DFT results

At the LC-ωPBE-D3(BJ)/SMD//B3LYP-D4 with no outer waters and a literature proton hydration energy level, the aqueous equilibrium [NbO(OH)3(H2O)2] + NO3⁻ + H⁺ ⇌ [NbO(NO3)(OH)2(H2O)2] + H2O (ligand, in any protonation state: nitrate) (remark: not checked against measurements, and ωB97M-V/SMD's mean absolute error on binding constants is 8.1 log units) shows a log K_eq at 25 °C of 2.3.
At the ωB97M-V/C-PCM//B3LYP-D4 with no outer waters level, [MoO4]²⁻ + C6H6O2 ⇌ [MoO3(C6H4O2)]²⁻ + H2O in water (ligand, in any protonation state: catecholate) (remark: not checked against measurements, and ωB97M-V/SMD's mean absolute error on binding constants is 8.1 log units) shows a log K_eq at 25 °C of 4.0.
According to ωB97M-V/C-PCM//B3LYP-D4 with no outer waters, the aqueous speciation reaction [NbO(OH)3(H2O)2] + NH3 = [NbO(NH3)(OH)3(H2O)] + H2O (remark: not checked against measurements, and ωB97M-V/SMD's mean absolute error on binding constants is 8.1 log units) has a log K_eq at 25 °C of 3.3.
According to r²SCAN-D4/SMD//B3LYP-D4 with 12 explicit outer waters, the aqueous equilibrium [SiF3(OH)2]⁻ + HF ⇌ [SiF4(OH)(H2O)]⁻ (remark: not checked against measurements, and ωB97M-V/SMD's mean absolute error on binding constants is 1.8 log units) has a log K_eq at 25 °C of 3.1.
At the ωB97M-V/SMD//B3LYP-D4 with 12 explicit outer waters plus a DLPNO-CCSD(T) correction found without them level, the aqueous equilibrium [Hf(OH)4(H2O)2] + H3PO4 ⇌ [Hf(HPO4)(OH)2(H2O)3] + H2O (ligand, in any protonation state: phosphate) (remark: not checked against measurements, and ωB97M-V/SMD's mean absolute error on binding constants is 1.8 log units) shows a log K_eq at 25 °C of 9.7.
According to LC-ωPBE-D3(BJ)/SMD//B3LYP-D4 with no outer waters, the aqueous speciation reaction [TaO(OH)3(H2O)2] + CH2O2 = [Ta(CHO2)(OH)4(H2O)] + H2O (ligand, in any protonation state: formate) (remark: not checked against measurements, and ωB97M-V/SMD's mean absolute error on binding constants is 8.1 log units) has a log K_eq at 25 °C of 5.5.
According to DLPNO-CCSD(T)/CBS//B3LYP-D4 plus ωB97M-V/SMD solvation with no outer waters, the formation of [Ta(C2H3O2)2(OH)3] from [Ta(C2H3O2)(OH)4(H2O)] and C2H4O2 in aqueous solution with release of 2 H2O (ligand, in any protonation state: acetate) (remark: not checked against measurements, and ωB97M-V/SMD's mean absolute error on binding constants is 8.1 log units) has a log K_eq at 25 °C of 2.1.
At the r²SCAN-D4/SMD//B3LYP-D4 with 12 explicit outer waters level, the addition of neutral HF to [MoO2(OH)2(H2O)] yielding [MoO2F(OH)(H2O)2] in aqueous medium (remark: not checked against measurements, and ωB97M-V/SMD's mean absolute error on binding constants is 1.8 log units) shows a log K_eq at 25 °C of 4.2.